DFT results

Hf₂Ga₅ (P4/mbm); GGA-PBEsol; a: 9.302 Å; c: 2.910 Å; calculated density: 9.308 g/cc; average nearest-neighbor distance ⟨dNN⟩: 2.787 Å; minimum atomic pair distance r_min: 2.783 Å
Ni₃Fe (P4/nmm), Pd at the Ni position (site 1 of 3), doped with 16.7% palladium; r²SCAN; a: 2.537 Å; average bond length at the dopant site (12 nearest neighbors): 2.598 Å; relative change in volume per atom: 6.122 %
In₃Al₂P₂As₃ (Imm2); HSE; a: 4.130 Å; unit cell dimension b: 4.141 Å; c: 29.28 Å; calculated density: 4.544 g/cc; average nearest-neighbor distance ⟨dNN⟩: 2.513 Å; minimum atomic pair distance r_min: 2.418 Å
Pa (I4/mmm); r²SCAN; a: 3.929 Å; c: 3.167 Å [experimental value: a = 3.929, c = 3.241 Å (body-centred tetragonal, 293 K)]
Sn₂GeS₃Se₃ (P3m1); r2SCAN+D3(BJ); a: 3.665 Å; c: 18.26 Å
ScIn2AlN4 (P3m1); r²SCAN; a: 3.437 Å; c: 10.96 Å
A15 Mo₃Pt, Al at the Pt position, 1-in-8 replacement; r²SCAN; a: 4.985 Å; average bond length at the dopant site (12 nearest neighbors): 2.760 Å; relative change in volume per atom: -0.270 %
BeZnTe₂ (Pmn2₁), Bi at the Te position (next to 3 Be and 1 Zn), 1-in-16 replacement; r²SCAN; a: 4.163 Å; unit cell dimension b: 8.338 Å; c: 5.885 Å; average bond length at the dopant site (4 nearest neighbors): 2.548 Å; relative change in volume per atom: 0.254 %
Ru₂Ni₃PtAl₆ (P4/mmm), Ge at the Al position (site 1 of 3), doped with 16.7% germanium; r²SCAN; a: 2.994 Å; c: 17.33 Å; average bond length at the dopant site (14 nearest neighbors): 2.803 Å; relative change in volume per atom: 1.454 %
Sc₄Rh₂AuCu (R3̄m), Pd at the Cu position, 1-in-4 replacement; r²SCAN; a: 4.617 Å; c: 22.67 Å; average bond length at the dopant site (8 nearest neighbors): 2.819 Å; relative change in volume per atom: 0.341 %
ScIrO₄ (P2₁/c); r²SCAN; a: 7.388 Å; unit cell dimension b: 5.118 Å; c: 7.172 Å; calculated density: 7.497 g/cc; average nearest-neighbor distance ⟨dNN⟩: 1.958 Å; β (conventional cell): 100.3 degrees
VCoSi (P63mc), W substituting for V, 1 in 12; r²SCAN; a: 3.863 Å; c: 5.663 Å; average bond length at the dopant site (14 nearest neighbors): 2.700 Å; relative change in volume per atom: 0.432 %
Ti3Pd5 (P4/mmm), Mn substituting for Ti (next to 9 Pd and 5 Ti), 1 in 12; r²SCAN; a: 3.258 Å; c: 11.54 Å; average bond length at the dopant site (14 nearest neighbors): 2.930 Å; relative change in volume per atom: -0.221 %
ScHf₂N₃ (P3̄m1), vanadium at the Hf position, 1-in-8 replacement; r²SCAN; a: 3.179 Å; c: 7.790 Å; average bond length at the dopant site (6 nearest neighbors): 2.249 Å; relative change in volume per atom: -1.252 %
Ti4Cu3Al (P4mm); r²SCAN; a: 2.995 Å; c: 13.11 Å
Mg₄AuZn₃ (R3̄m), Pt at the Au position, 1-in-4 replacement; r²SCAN; a: 4.598 Å; c: 22.47 Å; average bond length at the dopant site (8 nearest neighbors): 2.758 Å; relative change in volume per atom: -0.997 %
Cd₂OS (Cmc2₁); HSE; a: 3.654 Å; unit cell dimension b: 13.61 Å; c: 6.139 Å; calculated density: 5.938 g/cc; average nearest-neighbor distance ⟨dNN⟩: 2.280 Å; minimum atomic pair distance r_min: 2.149 Å
Mg₄In₃ (P6₃/m), Si at the In position, doped with 5.56% silicon; r²SCAN; a: 8.488 Å; c: 5.197 Å; average bond length at the dopant site (12 nearest neighbors): 3.125 Å; relative change in volume per atom: -0.358 %
PdAu₅In₂ (Pbam); r²SCAN; a: 6.011 Å; unit cell dimension b: 11.63 Å; c: 4.111 Å
gallia (Ga₂O₃) (P6₃/mmc), Ge at the Ga position (6-fold site), 1-in-16 replacement; r²SCAN; a: 3.161 Å; c: 12.01 Å; average bond length at the dopant site (6 nearest neighbors): 1.997 Å; relative change in volume per atom: 1.200 %
γ′-Ni₃Ga; GGA-PBEsol; a: 3.529 Å; calculated density: 9.286 g/cc; average nearest-neighbor distance ⟨dNN⟩: 2.495 Å; average distance from Ni to its 12 nearest neighbors: 2.495 Å [experimental value: a = 3.582 Å (ordered Cu3Au type)]
Y₂CoGa₂ (C2/m); GGA-PBEsol; a: 10.59 Å; unit cell dimension b: 4.122 Å; c: 10.20 Å; calculated density: 6.362 g/cc; average nearest-neighbor distance ⟨dNN⟩: 2.619 Å; β (conventional cell): 118.2 degrees
ScZrP₂ (R3̄m), Hf at the Zr position, 1-in-7 replacement; r²SCAN; a: 3.736 Å; c: 18.40 Å; average bond length at the dopant site (6 nearest neighbors): 2.630 Å; relative change in volume per atom: -0.251 %
Li8TeSe3O16 (P2); HSE; a: 5.890 Å; unit cell dimension b: 5.907 Å; c: 7.974 Å
Y₈GaSb₃Te₄ (R3̄m); r²SCAN; a: 8.719 Å; c: 21.45 Å
BeCN2 (I-42d); r²SCAN; a: 7.722 Å; c: 5.053 Å
SrZn₂P₂ (I4/mmm), Al at the Zn position, 1-in-10 replacement; r²SCAN; a: 3.939 Å; c: 12.91 Å; average bond length at the dopant site (8 nearest neighbors): 2.617 Å; relative change in volume per atom: 0.137 %
Ta₂NbWC₂ (P3m1); r²SCAN; a: 3.102 Å; c: 9.724 Å; calculated density: 13.58 g/cc; average nearest-neighbor distance ⟨dNN⟩: 2.166 Å; minimum atomic pair distance r_min: 2.135 Å
MnAu₃ (P6₃/mmc); GGA-PBEsol (remark: not the ground state); a: 5.686 Å; c: 4.677 Å; calculated density: 16.38 g/cc; average nearest-neighbor distance ⟨dNN⟩: 2.816 Å; minimum atomic pair distance r_min: 2.807 Å
Cs₂AgPbCl₆ (Fm3̄m); GGA-PBEsol; a: 10.60 Å; calculated density: 4.427 g/cc; average nearest-neighbor distance ⟨dNN⟩: 2.827 Å; average distance from Cl to its 2 nearest neighbors: 2.650 Å
Ir3CoCu2Al6 (Pmm2), Pd substituting for Cu (14-fold site), 1 in 8; GGA-PBEsol; a: 2.926 Å; unit cell dimension b: 4.211 Å; c: 12.65 Å; average bond length at the dopant site (14 nearest neighbors): 2.768 Å; relative change in volume per atom: 0.329 %
ordered Sn₀.₅Ge₀.₅ (P4̄m2), Sb at the Sn position (site 1 of 2), 1-in-16 replacement; r²SCAN; a: 4.349 Å; c: 12.30 Å; average bond length at the dopant site (4 nearest neighbors): 2.776 Å; relative change in volume per atom: 0.772 %